{"compound": "amorphous InGaZnO4 of low density (5.53 g/cm³)", "system": "O atom (bonded to 1 In, 1 Ga and 1 Zn; 2.91 Å from the defect) at an O vacancy (charge 0; the missing O was bonded to 2 Ga and 2 Zn; nearest metals Ga at 1.2 Å, Zn at 1.8 Å, Zn at 1.9 Å, Ga at 2.6 Å and Ga at 2.9 Å)", "method": "r2SCAN", "remark": "such values missed their lab check; a learned potential made the glass", "oxygen-17 quadrupolar coupling C_Q [MHz]": 4.31, "asymmetry parameter of the nuclear quadrupole interaction": 0.43}